Crystal & Space group & Functional & Result \\
\hline
SrMgAu₂Zn₂ & P3̄m1, trigonal & DFT (r2SCAN) & cell length a 4.493 Å; lattice parameter c 7.230 Å; mass density 8.365 g/cm³; mean distance to the closest neighbouring atom 2.784 Å \\
Li₂CdSiSe₃Te & Cm, monoclinic & DFT (r2SCAN) & cell length a 8.380 Å; lattice parameter b 8.228 Å; lattice parameter c 7.165 Å; mass density 4.236 g/cm³; mean distance to the closest neighbouring atom 2.423 Å; conventional unit cell angle β 124.6 deg \\